a-Ge₀.₃₁As₀.₁₉Te₀.₁₈Se₀.₃₂ | r2SCAN with HSE06's shift (remark: a learned potential made the glass; this method failed a lab check: Tauc gap, between like materials) | theoretical optical gap E_opt from Tauc extrapolation 0.883 eV